Computed values

| Formula | System | Method | Closest bonding distance of adsorbate C to surface W [Å] |
|---|---|---|---|
| W(110) with adsorbed C2H4 and no other surface species or termination layer | associative (non-dissociative) adsorption at 0.88 nm⁻² | vdW-DF2 | 2.24 |